r²SCAN+rVV10 predicts that an isolated Sn adatom on single-layer WSe2 has a distance to the nearest Se atom (at the easiest hop's saddle) of 2.91 Å, a height above the clean surface's outermost atom (at the easiest hop's saddle) of 2.42 Å, a Bader charge (at the easiest hop's saddle) of 0.35 e and a magnitude of its Hirshfeld spin moment (at the easiest hop's saddle) of 1.17 μB.